Calculated properties

initially bare Ru(0001), then modified (added Cl: 1.3 per nm²), recoil ejection of RuCl from the surface, kick along the outward normal to the group fragment of 1 Ru and 1 Cl as a whole with ligands that it shared with its neighbours, which has 9 Ru-Ru and 2 Cl-Ru bonds to the surface and whose Ru lies 1.95 Å below the highest atom, 0.76 nm² cell at 0 K / DFT (r2SCAN) / mean ruthenium-ruthenium bond length to the surface before the kick: 2.68 Å / mean Cl–Ru anchoring bond length, pre-kick: 2.50 Å / pre-kick Ru-Cl bond length in the group: 2.49 Å / pre-recoil total Bader charge of the fragment: -0.40 e / net atomic charge from Bader analysis of the Ru atom about to be kicked: 0.07 e / mean Bader charge on the bonded Ru neighbors before the kick: 0.02 e